Simulation summary

Within LDA, a two-dimensional NbOCl2 monolayer with the NbOI2-type lattice (at -2% strain along the halogen-bridged axis with the other axis held, uniform polarization reversal at fixed lattice) (remark: not checked against measurements) is found to have a switching barrier of 3.55 meV per 8-atom cell.

Within PBEsol, a two-dimensional NbOBr2 monolayer with the NbOI2-type lattice (biaxial strain: +4%, polarization reversal: uniform, lattice: fixed) (remark: not checked against measurements) is found to have a switching barrier of 149.41 meV per 8-atom cell.